Simulation summary

monoclinic HfO2 (space group P21/c), zirconium at the hafnium position paired with tungsten at the hafnium position | HSE | association energy (positive = bound) for W(Hf)^{2+} + Zr(Hf)^{0} → (W(Hf)-Zr(Hf))^{2+} 0.02 eV | association energy (positive = bound) for W(Hf)^{1+} + Zr(Hf)^{0} → (W(Hf)-Zr(Hf))^{1+} 0.01 eV | association energy (positive = bound) for W(Hf)^{0} + Zr(Hf)^{0} → (W(Hf)-Zr(Hf))^{0} 0.01 eV | association energy (positive = bound) for W(Hf)^{1-} + Zr(Hf)^{0} → (W(Hf)-Zr(Hf))^{1-} -0.29 eV
α-Al2O3 (space group R-3c), germanium at the aluminum position paired with fluorine at the oxygen position | HSE (remark: some electrons of F_O–Ge_Al(-3) may be the host's own) | association energy (positive = bound) for F(O)^{1-} + Ge(Al)^{2-} → (F(O)-Ge(Al))^{3-} 2.15 eV
alpha-quartz SiO2 (space group P3221), C on Si's site next to S on O's site | HSE (remark: C_Si–S_O can rearrange into a lower defect) | association energy (positive = bound) for C(Si)^{0} + S(O)^{1+} → (C(Si)-S(O))^{1+} 1.36 eV | association energy (positive = bound) for C(Si)^{0} + S(O)^{0} → (C(Si)-S(O))^{0} 0.91 eV | association energy (positive = bound) for C(Si)^{0} + S(O)^{0} + e⁻ → (C(Si)-S(O))^{1-} 1.46 eV
monoclinic ZrO2, scandium at the zirconium position paired with magnesium at the zirconium position | HSE (remark: the host may rearrange around Mg_Zr–Sc_Zr(0); the host may rearrange around Mg_Zr(+1)) | association energy (positive = bound) for Mg(Zr)^{1+} + Sc(Zr)^{1-} → (Mg(Zr)-Sc(Zr))^{0} 0.79 eV
wurtzite AlN (space group P63mc), Mg on Al's site next to S on N's site | HSE | association energy (positive = bound) for Fermi energy at the valence band edge 0.35 eV | association energy (positive = bound) for Fermi energy at mid-gap 0.74 eV | association energy (positive = bound) for Fermi energy at the conduction band edge 0.44 eV | association energy (positive = bound) for neutral defects 5.36 eV
HfZrO4 (space group Pc), Mg on Hf's site next to a vacancy of O, an ordered alloy | PBE0 | association energy (positive = bound) for Mg(Hf)^{2-} + V(O)^{2+} → (Mg(Hf)-V(O))^{0} 1.48 eV | association energy (positive = bound) for Mg(Hf)^{2-} + V(O)^{1+} → (Mg(Hf)-V(O))^{1-} 0.79 eV | association energy (positive = bound) for Mg(Hf)^{2-} + V(O)^{0} → (Mg(Hf)-V(O))^{2-} 0.11 eV | association energy (positive = bound) for Mg(Hf)^{2-} + V(O)^{2-} → (Mg(Hf)-V(O))^{4-} -0.47 eV
beta-Ga2O3 (space group C2/m), germanium at the gallium position paired with iron at the gallium position | r²SCAN | association energy (positive = bound) for Fe(Ga)^{1+} + Ge(Ga)^{1+} → (Fe(Ga)-Ge(Ga))^{2+} -0.34 eV | association energy (positive = bound) for Fe(Ga)^{0} + Ge(Ga)^{1+} → (Fe(Ga)-Ge(Ga))^{1+} 0.03 eV | association energy (positive = bound) for Fe(Ga)^{1-} + Ge(Ga)^{1+} → (Fe(Ga)-Ge(Ga))^{0} 0.46 eV
zinc-blende GaAs (space group F-43m), indium at the gallium position paired with indium at the gallium position | r²SCAN | association energy (positive = bound) for In(Ga)^{0} + In(Ga)^{0} → (In(Ga)-In(Ga))^{0} -0.02 eV